DFT results

Crystal; System; Functional; Remark; q(EF = E_VBM), GaAs [e]; Stable charge state for the Fermi level at the GaAs conduction band minimum [e]
As vacancy near the interface of In0.5Ga0.5P strained in-plane to the GaAs(001) lattice; 4.9 Å from the interface 1 plane, in GaAs, coordinated to 4 Ga; r2SCAN meta-GGA; "one site in one model; shallow levels aren't counted; the defect moves or rebonds away from this site"; 1; -3
near-interface V_Ga at Al2O3/Ga-terminated GaAs(001); depth 0.1 Å into GaAs from interface 1 (top cation-terminated GaAs(001)/Al2O3 interface), bonded to 2 As and 3 O; HISS; "one site in one model; shallow levels aren't counted; includes a wider rearrangement of the stack; the defect moves or rebonds away from this site"; 1; -3